First-principles data

At the AM05 level, OV in P4/nmm shows a density of states within about 0.4 eV of the Fermi level of 0.780 states/eV per atom.
At the r2SCAN level, a Be-on-Co substitution in L12 Co₃Ta in Pm3̄m (16.7% Be-doped) shows a mean distance from the doped site to its 12 nearest neighbours of 2.540 Å and a change in volume per atom of -0.866 %.
At the r2SCAN level, a Re-on-Mo substitution (site 1 of 2) in Mo₂RuSe₄ in P1̄ (1 of 8 replaced) shows a lattice constant a of 6.690 Å, a lattice constant b of 6.699 Å, a lattice constant c of 6.800 Å, a mean distance from the doped site to its 9 nearest neighbours of 2.592 Å and a change in volume per atom of -0.672 %.
According to r2SCAN, a (100) slab of Ge₂Pd₇Sn in I4/mmm (8.0 Å thin film) has a density of states within about 0.2 eV of the Fermi level of 0.429 states/eV per atom.
At the LDA level, CaRu2BSn2 in P4/mmm shows a density of states within about 0.4 eV of the Fermi level of 0.360 states/eV per atom.
At the HSE06 level, a neutral Zn monovacancy (site 3 of 4) in ordered Cd₀.₅Zn₀.₅O in Cm (cell size N_atoms = 32) shows a calculated widest gap near the Fermi level of 0.914 eV, a calculated gap between filled and empty levels of 0.183 eV, a net spin moment of the cell of 2 μB and a largest spin moment on one atom of 0.557 μB.
At the LDA level, a neutral Fe-on-Si antisite (9-fold site) in Zr2FeSi2 in C2/m (30-atom cell) shows a density of states within about 0.4 eV of the Fermi level of 0.796 states/eV per atom, a spin polarisation near the Fermi level of -1.91 %, a net spin moment of the cell of 2.498 μB and a largest spin moment on one atom of 1.769 μB.
At the HISS level, the (100) surface of SrAg4Ge2 in Cmmm (11.0 Å film) (remark: doubtful) shows a density of states within about 0.2 eV of the Fermi level of 0.300 states/eV per atom.
At the MVS level, the (010) surface of Sc6IrAg5 in Cmmm (21.4 Å film) shows a calculated band gap of 0.00 eV.
At the r2SCAN level, Cr substituting for Ta in Ta2GaC MAX phase in P63/mmc (1 in 16) shows a lattice constant a of 3.105 Å, a lattice constant c of 13.42 Å, a mean distance from the doped site to its 3 nearest neighbours of 2.045 Å and a change in volume per atom of -1.160 %.
According to HSE06, the (001) surface of AgInSn3 in C2/m (17.4 Å film) has a work function of 4.09 eV.
At the HSE06 level, a neutral interstitial H atom in Al₃Cu₂Ir₂Ni in Cmm2 (32-atom host supercell, chemical potentials taken from the elemental phases) (remark: doubtful: it includes the strain energy of another functional's geometry) shows a defect formation energy of 0.34 eV.